Simulation summary

crystal  case  theory  remark  result
cleavage of SiCl3CH2CHCH2* into CH2CHCH2* and SiCl3* on δ-Ni2Si(100) terminated by Ni (axis convention b < a < c)  -  rev-vdW-DF2  not checked against measurements  reaction energy relative to isolated adsorbed species, without coadsorbate interactions -0.70 eV
α-cristobalite SiO2(101) surface with 4.9 single silanol groups per nm²  band of the C-H stretch of CH bonded to two C and Ru (4 modes per cell) at the reacting site after the step O-H* + Ru(EtCp)(dmpd) → O-Ru(EtCp)* + Hdmpd (dmpd = 2,4-dimethylpentadienyl), cell area 1.6 nm²  rev-vdW-DF2  the product may have lower forms  bond length averaged over the stretching bonds 1.091 Å